[WC] AgIn2Pt3 (space group P4/mmm): density of states N(E) averaged over approximately EF ± 0.2 eV = 0.395 states/eV per atom
[rMS-RPBEl] CoP2U (space group P4/nmm): density of states N(E) averaged over approximately EF ± 0.2 eV = 1.312 states/eV per atom, degree of spin polarisation around EF = 66.09 %, maximum local spin moment = 1.475 μ_B
[optB88-vdW] 1T-NbSe2: density of states N(E) averaged over approximately EF ± 0.2 eV = 0.624 states/eV per atom, average Fermi velocity = 4.405 10⁵ m/s
[vdW-DF2] SnGe (space group C2/m), +1.6% biaxial strain in the (001) plane: density of states N(E) averaged over approximately EF ± 0.2 eV = 0.055 states/eV per atom
[rev-vdW-DF2] HfS2Te4Zr2 (space group Cm), -2.4% biaxial strain in the (001) plane: density of states N(E) averaged over approximately EF ± 0.2 eV = 0.300 states/eV per atom, strain energy per atom = 10.04 meV per atom, mean in-plane stress σ∥ (positive = tensile) = -2.405 GPa
[GFN1-xTB (tight binding)] Nb2PtS4Se2 (space group C2/m), +2.4% biaxial strain in the (010) plane: density of states N(E) averaged over approximately EF ± 0.2 eV = 0.315 states/eV per atom
[DFT-PBEsol] FeRu2V5 (space group I4/mmm), +2% uniaxial strain along [001], other dimensions held: density of states N(E) averaged over approximately EF ± 0.2 eV = 0.887 states/eV per atom, strain energy per atom = 6.596 meV per atom, tension-positive uniaxial stress = 8.566 GPa
[DFT (LDA)] A15 V3Ge (space group Pm-3n), +5.4% shear strain between [110] and [001]: density of states N(E) averaged over approximately EF ± 0.2 eV = 1.446 states/eV per atom
[MN12-SX] CuP2Zr (space group P4/nmm), at 1.5 GPa: density of states N(E) averaged over approximately EF ± 0.2 eV = 0.262 states/eV per atom
[DFT-PBEsol] HgIrSe4 (space group P2/m), on the lattice of IrHgS4: density of states N(E) averaged over approximately EF ± 0.2 eV = 0.423 states/eV per atom
[DFT-r2SCAN] Ag2LiPd4 (space group Immm): density of states N(E) averaged over approximately EF ± 0.2 eV = 0.506 states/eV per atom
[DFT-PBEsol] AlCo4Ni3 (space group P2/m): density of states N(E) averaged over approximately EF ± 0.2 eV = 1.114 states/eV per atom, degree of spin polarisation around EF = -58.06 %, maximum local spin moment = 1.688 μ_B